Calculated properties

1. Pt4ZnGa4Si3 in P-42m: r²SCAN magnetic moment per atom 0.00 μ_B/atom
2. gadolinium oxide in R$\bar{3}$m: r²SCAN magnetic moment per atom 0.00 μ_B/atom
3. Ba3Zr2O6 in I4/mmm: r²SCAN magnetic moment per atom 0.00 μ_B/atom
4. VAl$_4$ intermetallic in Cm: r²SCAN magnetic moment per atom 0.00 μ_B/atom
5. In$_2$ZnGeN$_4$ in P$\bar{4}$: r²SCAN magnetic moment per atom 0.00 μ_B/atom
6. strontium palladium oxide (Sr$_3$PdO$_4$) in Pmmm: r²SCAN magnetic moment per atom 0.00 μ_B/atom
7. NbHfSi$_2$N$_5$ in R3m: r²SCAN magnetic moment per atom 0.00 μ_B/atom
8. HfTa2N2 in R-3m: r²SCAN magnetic moment per atom 0.00 μ_B/atom
9. terbium zirconium nitride (Tb$_4$Zr$_2$N$_5$) in P3m1: r²SCAN (remark: 4f moments left out) magnetic moment per atom 0.00 μ_B/atom
10. yttrium molybdenum oxide (Y$_2$MoO$_6$) in C2: r²SCAN+U magnetic moment per atom 0.00 μ_B/atom
11. europium calcium oxyborate in Cm: r²SCAN (remark: the magnetic order is undecided) magnetic moment per atom 0.33 μ_B/atom
12. TaZrAlSr$_3$O$_9$ in P3m1: r²SCAN magnetic moment per atom 0.00 μ_B/atom
13. HfTlNa$_2$CsO$_4$ in Ima2: r²SCAN+rVV10 magnetic moment per atom 0.00 μ_B/atom
14. Y$_6$Mg$_{23}$ intermetallic in Fm$\bar{3}$m: BEEF-vdW magnetic moment per atom 0.00 μ_B/atom
15. strontium niobium oxide (SrNbO$_3$) in C222$_1$: r²SCAN magnetic moment per atom 0.00 μ_B/atom
16. copper palladium telluride (CuPdTe$_2$) in R3m: optB86b-vdW magnetic moment per atom 0.00 μ_B/atom